First-principles data

formula	symmetry	system	measured	theory	remark	ionization energy [eV]
ordered Sb₂S₀.₅Te₂.₅	#8	two-dimensional crystal, 1 layer	-	HLE17	doubtful	6.16
Mg3SSe2	Immm	(001) surface, 11.4 Å film	-	r2SCAN	-	5.24
NiRb₂H₄	-	film with its surfaces parallel to the (100) planes, about 9 Å thick (on the ordered crystal's own axes), with F for the outermost H	-	HLE16	-	5.36
(100) Pb₂CsF₅ surface	#139	11.8 Å film	-	HSEsol	doubtful: the cell's symmetry or starting geometry may have kept it from a lower structure	5.85
(010) Zn₂MgTe₃ surface	#36	11.4 Å film	-	BLYP	-	4.94
(100) ordered SrS₀.₈Se₀.₂ surface	#12	6.1 Å film	-	HSE06	-	4.00
ordered HfS₀.₅Se₁.₅	#31	two-dimensional crystal, 1 layer	-	optB88-vdW	doubtful	5.92
alpha-cristobalite SiO2	P41212	(101) surface, 12.3 Å film	SiO2 (amorphous): ionisation energy 9.4 eV	HSE06	-	9.45